Simulation summary

Y3PtAu2 (P4/mmm) was studied in r²SCAN, where its bare conduction-electron plasma energy E_p equals 5.53 eV, its lowest unscreened intraband plasma energy over electric-field directions equals 5.13 eV, its lowest-energy plasmon equals 12.02 eV, its Q_LSP (−ε′/ε″) at 633 nm equals 0.88, its solar energy absorption of an opaque layer equals 37 % and its luminous transmittance of a 10 nm thick film equals 57 %.